| Crystal | Space group | Case | Method | Result |
|---|---|---|---|---|
| Ca$_2$MgNAs | P4/mmm | - | LDA | lowest q = 0 optical phonon frequency ν$_{opt}$ (minus sign if imaginary) 55.27 cm^-1 |
| W$_2$IrPt | P4/mmm | - | PBEsol | lowest q = 0 optical phonon frequency ν$_{opt}$ (minus sign if imaginary) 95.09 cm^-1; ρ$_{ph}$(300 K) in the ab plane 9.514 micro-ohm cm; c-axis ρ$_e$-ph at 300 K 19.95 micro-ohm cm; electron-phonon coupling constant λ 0.394; mean free path of electrons at 300 K 10.65 nm |
| YLuAl2O6 | R-3 | - | r²SCAN | lowest q = 0 optical phonon frequency ν$_{opt}$ (minus sign if imaginary) 106.3 cm^-1; relative permittivity ε$_r$ (electronic contribution, averaged over directions) 3.337; long-wavelength index of refraction (isotropic average) 1.827; birefringence Δn (n$_e$ − n$_o$) 0.003 |
| C15 TiCo$_2$ | - | (110) in-plane biaxial strain of +3% | MEAM (force field) | lowest q = 0 optical phonon frequency ν$_{opt}$ (minus sign if imaginary) 85.24 cm^-1 |
| InGaAl2P3As | Cm | - | r²SCAN | lowest q = 0 optical phonon frequency ν$_{opt}$ (minus sign if imaginary) 96.98 cm^-1; relative permittivity ε$_r$ (electronic contribution, averaged over directions) 8.702; long-wavelength index of refraction (isotropic average) 2.950 |
| TaNi6Zn | P-6m2 | - | PET-OMat-S (machine-learned potential) | lowest q = 0 optical phonon frequency ν$_{opt}$ (minus sign if imaginary) 102.3 cm^-1 |
| AgScSe$_2$ | I$\bar{4}$2d | - | PBEsol | lowest q = 0 optical phonon frequency ν$_{opt}$ (minus sign if imaginary) 14.68 cm^-1; relative permittivity ε$_r$ (electronic contribution, averaged over directions) 7.536; long-wavelength index of refraction (isotropic average) 2.745 |
| MgZn4Te2Se3 | Cm | - | PBEsol | lowest q = 0 optical phonon frequency ν$_{opt}$ (minus sign if imaginary) 42.44 cm^-1 |
| HfTa$_3$P$_2$ | I4mm | - | PBEsol | lowest q = 0 optical phonon frequency ν$_{opt}$ (minus sign if imaginary) 85.77 cm^-1 |
| LiLa$_2$NbO$_6$ | P2$_1$/c | (001) in-plane biaxial strain of +1% | r²SCAN+D3(BJ) | lowest q = 0 optical phonon frequency ν$_{opt}$ (minus sign if imaginary) 66.27 cm^-1; relative permittivity ε$_r$ (electronic contribution, averaged over directions) 4.597; long-wavelength index of refraction (isotropic average) 2.144 |
| TaNbMn | Imma | using the TaVMn cell parameters | PET-OMat-S (machine-learned potential) | lowest q = 0 optical phonon frequency ν$_{opt}$ (minus sign if imaginary) 105.1 cm^-1 |
| Cd$_2$HgZnTe$_4$ | P3m1 | under +4.5% shear between [0001] and [11$\bar{2}$0] | PET-OMAD-S (machine-learned potential) | lowest q = 0 optical phonon frequency ν$_{opt}$ (minus sign if imaginary) 18.86 cm^-1 |
| HfNbTiN$_3$ | P312 | - | HSE06 | lowest q = 0 optical phonon frequency ν$_{opt}$ (minus sign if imaginary) 132.3 cm^-1 |
| Ga$_4$PAs$_2$Sb | Pmm2 | - | r²SCAN | lowest q = 0 optical phonon frequency ν$_{opt}$ (minus sign if imaginary) 61.96 cm^-1; lattice thermal conductivity at 300 K, averaged over x, y and z 23.98 W/(m·K); κ$_l$,avg (300 K, no isotope scattering) 24.53 W/(m·K) |
| YSc$_5$WO$_{12}$ | P1 | (001) in-plane biaxial strain of +2% | PBEsol | lowest q = 0 optical phonon frequency ν$_{opt}$ (minus sign if imaginary) 110.7 cm^-1; relative permittivity ε$_r$ (electronic contribution, averaged over directions) 5.159; long-wavelength index of refraction (isotropic average) 2.271 |
| CoCuAl2 | Fm-3m | - | PBEsol | lowest q = 0 optical phonon frequency ν$_{opt}$ (minus sign if imaginary) 158.4 cm^-1; electron-phonon coupling constant λ 0.339; mean free path of electrons at 300 K 10.64 nm |